DFT results

| compound | space group | theory | result |
|---|---|---|---|
| C18H10F4 | P-1 | r2SCAN+rVV10 shifted to the HSE06 gap | RI at 589 nm (almost normal to the bc plane) 1.56; n (λ = 589 nm, E at 6° to b) 1.90; refractive index at 589 nm for light polarized nearly perpendicular to the ab plane 2.23 |
| PuBi2Cs3Te6 | C2/m | r2SCAN+rVV10 shifted to the HSE06 gap | refractive index at 589 nm normal to the ab plane 2.74; a-axis refractive index at 589 nm 3.08; index of refraction for b-polarized light (589 nm) 3.08 |
| Ca2Na3SbO6 | Fddd | r2SCAN shifted to the HSE06 gap | a-axis refractive index at 589 nm 1.76; index of refraction for b-polarized light (589 nm) 1.77; c-axis refractive index at 589 nm 1.78 |
| C5H5N5 | P2_1/c | r2SCAN+rVV10 shifted to the HSE06 gap | refractive index at 589 nm normal to the ab plane 1.59; a-axis refractive index at 589 nm 1.88; index of refraction for b-polarized light (589 nm) 1.90 |
| LaGeS3 | P2_1/c | r2SCAN shifted to the HSE06 gap | refractive index at 589 nm at 22° to the c axis 2.62; index of refraction for b-polarized light (589 nm) 2.64; n(589 nm) at 57° from the a axis 2.65 |
| CaLi2GeCl6 | C2/c | r2SCAN+rVV10 shifted to the HSE06 gap | n(589 nm) at 8° from the a axis 1.82; index of refraction for b-polarized light (589 nm) 1.83; refractive index at 589 nm for light polarized nearly perpendicular to the ab plane 1.87 |
| CoMgCuO4 | Imma | r2SCAN+U shifted to the HSE06 gap | a-axis refractive index at 589 nm 2.52; index of refraction for b-polarized light (589 nm) 2.59; c-axis refractive index at 589 nm 2.67 |
| Y2WO6 | P2/c | r2SCAN shifted to the HSE06 gap | index of refraction for b-polarized light (589 nm) 2.11; n(589 nm) at 45° from the a axis 2.12; refractive index at 589 nm at 30° to the c axis 2.21 |
| potassium μ-oxo-bis(pentachlororuthenate(IV)) | I4/mmm | r2SCAN+rVV10 shifted to the HSE06 gap | n(E ⊥ c) at 589 nm 1.96; c-axis refractive index at 589 nm 5.03 |
| Sn2Zn2As3P | C2 | r2SCAN+rVV10 shifted to the HSE06 gap | refractive index at 589 nm at 50° to the c axis 4.07; index of refraction for b-polarized light (589 nm) 4.14; n(589 nm) at 24° from the a axis 4.20 |
| IrSrTeO6 | P312 | r2SCAN shifted to the HSE06 gap | n(E ⊥ c) at 589 nm 2.08; c-axis refractive index at 589 nm 2.07 |
| Cs2(C6HO4Cl2)2(C6H2O4Cl2)·6H2O | P-1 | r2SCAN+rVV10 shifted to the HSE06 gap | n (λ = 589 nm, E at 61° to b) 2.26; n(589 nm) at 24° from the a axis 2.30; refractive index at 589 nm at 24° to the c axis 3.17 |